First-principles data

| Formula | Symmetry | System | Method | Relative total energy (P63/mmc phase taken as zero) [meV atom⁻¹] |
|---|---|---|---|---|
| BaSn | R-3m | - | RPA@r2SCAN | 186.7 |
| TiO2 | P6_222 | started as P6222 | LDA | -5.14 |